Computed values

r2SCAN+rVV10 shifted to the HSE06 gap run on RbAgSn2Br6 (R3) finished: refractive index at 589 nm (across c) = 2.35, refractive index at 589 nm (along c) = 2.36